DFT results

With PET-OMat-S (machine-learned potential), we obtain for Zr4CoPt3Ge4 (Pm) a lowest optical phonon frequency at Γ (imaginary shown as negative) of 72.78 cm⁻¹.
With PET-OMAD-S (machine-learned potential), we obtain for La<sub>2</sub>AgSi<sub>2</sub> (C2/m) a lowest optical phonon frequency at Γ (imaginary shown as negative) of 52.37 cm⁻¹.
Calculations on Sc4ZrZn5 (P4/mmm) with PET-OMAD-S (machine-learned potential) yield a lowest optical phonon frequency at Γ (imaginary shown as negative) of 65.91 cm⁻¹.
Calculations on TiNi<sub>6</sub>Ge<sub>6</sub> (P6/mmm) with PET-OMat-S (machine-learned potential) yield a lowest optical phonon frequency at Γ (imaginary shown as negative) of -60.36 cm⁻¹.
With MACE-MPA-0 (machine-learned potential), we obtain for PbHgSe<sub>2</sub> (Pmc2<sub>1</sub>) a lowest optical phonon frequency at Γ (imaginary shown as negative) of 14.50 cm⁻¹.
With GGA-PBEsol, we obtain for BaMgBiTaO<sub>6</sub> (F-43m) a lowest optical phonon frequency at Γ (imaginary shown as negative) of -260.8 cm⁻¹.
Calculations on ScTl<sub>3</sub>C<sub>3</sub> (P6<sub>3</sub>/mmc) with PET-OMat-S (machine-learned potential) yield a lowest optical phonon frequency at Γ (imaginary shown as negative) of -160.1 cm⁻¹.
Calculations on CdZn<sub>5</sub>S<sub>5</sub>Se (P3m1) with r²SCAN yield a lowest optical phonon frequency at Γ (imaginary shown as negative) of 34.91 cm⁻¹.
With HSE, we obtain for Ba2Cu2BiSb (P-4m2) a lowest optical phonon frequency at Γ (imaginary shown as negative) of -39.43 cm⁻¹.
With MACE-MPA-0 (machine-learned potential), we obtain for Mn<sub>2</sub>NiMg<sub>3</sub> (P4/mmm) a lowest optical phonon frequency at Γ (imaginary shown as negative) of 104.8 cm⁻¹.
With GGA-PBEsol, we obtain for FeAu<sub>5</sub>Ag<sub>2</sub> (I4/mmm) a lowest optical phonon frequency at Γ (imaginary shown as negative) of 59.43 cm⁻¹.
Calculations on CrNiAl2 (P4/mmm) with GGA-PBEsol yield a lowest optical phonon frequency at Γ (imaginary shown as negative) of 194.3 cm⁻¹.
Calculations on LaPdCuLi (R3m) with GGA-PBEsol yield a lowest optical phonon frequency at Γ (imaginary shown as negative) of 80.56 cm⁻¹.
Calculations on Y<sub>2</sub>Ni<sub>3</sub>MnGe<sub>4</sub> (P-4m2) with MACE-MPA-0 (machine-learned potential) yield a lowest optical phonon frequency at Γ (imaginary shown as negative) of 70.58 cm⁻¹.
With GGA-PBEsol, we obtain for CsH2O8P2Sc (P2_1/c) a lowest optical phonon frequency at Γ (imaginary shown as negative) of 34.00 cm⁻¹, a mean clamped-ion dielectric constant of 2.925 and a polarization-averaged long-wavelength refractive index of 1.710.
Calculations on PbCu<sub>3</sub>Te<sub>2</sub>Se<sub>2</sub> (Fmm2) with SevenNet-l3i5 (machine-learned potential) yield a lowest optical phonon frequency at Γ (imaginary shown as negative) of 30.49 cm⁻¹.
Calculations on HfIr6Ge6 (P6/mmm) with GGA-PBEsol yield a lowest optical phonon frequency at Γ (imaginary shown as negative) of -115.2 cm⁻¹.
With PET-OMat-S (machine-learned potential), we obtain for Sm2YMn4Sn4 (Immm, No. 71) a lowest optical phonon frequency at Γ (imaginary shown as negative) of 42.94 cm⁻¹.
With MACE-MPA-0 (machine-learned potential), we obtain for MoCoPd<sub>2</sub> (P4/mmm) a lowest optical phonon frequency at Γ (imaginary shown as negative) of 60.55 cm⁻¹.
Calculations on BaGaSiF (P4/nmm) with PET-MAD-S 1.6 (machine-learned potential) yield a lowest optical phonon frequency at Γ (imaginary shown as negative) of 70.46 cm⁻¹.
With PET-OMat-S (machine-learned potential), we obtain for ScAgNiGa (F-43m) a lowest optical phonon frequency at Γ (imaginary shown as negative) of 79.57 cm⁻¹.
With PET-OMat-S (machine-learned potential), we obtain for Hg<sub>2</sub>BeTe<sub>3</sub> (P-3m1) a lowest optical phonon frequency at Γ (imaginary shown as negative) of -82.12 cm⁻¹.
Calculations on Rb<sub>2</sub>NaZnF<sub>6</sub> (Fm-3m) with PET-MAD-S 1.6 (machine-learned potential) yield a lowest optical phonon frequency at Γ (imaginary shown as negative) of 90.61 cm⁻¹.
Calculations on V2RhAuNi8 (P-4m2) with MACE-MPA-0 (machine-learned potential) yield a lowest optical phonon frequency at Γ (imaginary shown as negative) of 61.95 cm⁻¹.